## bixbyite In2O3 (Ia-3, no. 206), N_{O}-V_{In} complex, charge +1, spin 1/2, on the In site with 6 O at a mean 2.19 Å, about C1 symmetry, nucleus: In with 5 O at 2.09 to 2.24 Å, 3.45 Å from the atom with the most spin
HSE06 hybrid DFT results
remark: this charge is never the stable one; the isotropic part lacks core polarization
isotropic ¹¹⁵In hyperfine coupling a: 6.40 MHz
axial ¹¹⁵In hyperfine coupling b (A∥ = a + 2b): 0.91 MHz